When orthorhombic ordered Sn0.5Ge0.5 (Imm2) is calculated with PET-MAD-S 1.6+D3(BJ) (machine-learned potential), the frequency of the lowest Γ-point optical mode (negative values denote imaginary frequencies) is 46.54 cm-1.